An In atom (neighbours O at 2.08, 2.11, 2.12, 2.13 and 2.17 Å; nearest metal Zn at 2.96 Å; 2.32 Å from the defect) at an O vacancy (charge +2; the missing O was bonded to 2 In and 1 Ga; nearest metals In at 2.0 Å, In at 2.3 Å, Ga at 2.5 Å, In at 3.1 Å and In at 3.4 Å) in amorphous In-Ga-Zn-O (In:Ga:Zn = 2:1:1) was studied in r2SCAN ΔSCF (remark: not checked against measurements; a learned potential made the glass; includes a lasting rearrangement of the glass; without the cell's charged background, about 0.2 eV higher per unit of positive charge), where its core-level In 3d binding-energy shift (relative to its element's mean in the defect-free film) equals 0.17 eV.